compound, space group, case, functional, remark, result
CoPdSn2 intermetallic, P-3m1, -, rSCAN, -, DOS near E_F (about ±0.2 eV) 0.538 states/eV per atom; average v_F 6.665 10⁵ m/s
Pd2BiTe, P-6m2, -, HSE06, -, DOS near E_F (about ±0.2 eV) 0.385 states/eV per atom; average v_F 6.598 10⁵ m/s; Voigt–Reuss–Hill shear modulus 25.92 GPa; E_Hill 71.81 GPa; elastic stiffness coefficient c11 136.2 GPa; elastic stiffness coefficient c12 102.0 GPa
HfZr2N (hafnium zirconium nitride), Immm, "biaxial ε_∥ = +1.5%, (001) plane", r²SCAN, -, DOS near E_F (about ±0.2 eV) 0.472 states/eV per atom; average v_F 4.045 10⁵ m/s; ⟨σ_∥⟩ (tension positive) 4.910 GPa
InF3, R-3c, "-3% biaxial strain in the (0001) plane, other dimensions held", LDA, doubtful, directionally averaged hole effective mass (harmonic mean) 5.142 m₀
HfSnTe4 (hafnium tin telluride), Cmc21, -, BEEF-vdW, -, computed minimum vertical band gap 0.248 eV
KGeO, I4/mmm, -, r²SCAN, -, DOS near E_F (about ±0.2 eV) 0.312 states/eV per atom
Ni7Cu2 intermetallic, P-62m, -, MACE-MPA-0 (machine-learned potential), -, Voigt–Reuss–Hill shear modulus 64.36 GPa; E_Hill 172.1 GPa; elastic stiffness coefficient c11 292.7 GPa; elastic stiffness coefficient c12 140.3 GPa; elastic stiffness coefficient c13 95.23 GPa; elastic stiffness coefficient c33 333.6 GPa
Li2GeSe3, Imm2, -, PBEsol, -, average volume per atom 23.2 A^3/atom